{"formula": "TiMo7", "sg": "P4/mmm, tetragonal", "case": "Vac_{Mo}^× defect (site 3 of 4), 32-atom cell, Mo-rich", "xc": "r2SCAN+SOC", "remark": "doubtful: it includes the strain energy of another functional's geometry", "formation energy [eV]": 3.97}